Formula	Symmetry	System	Method	Energy of substitution [eV]
BiO<sub>2</sub>	Pnna	Sn dopant on a Bi site (site 1 of 2), on 1 of 16 sublattice sites	r²SCAN+D3(BJ)-ATM	0.21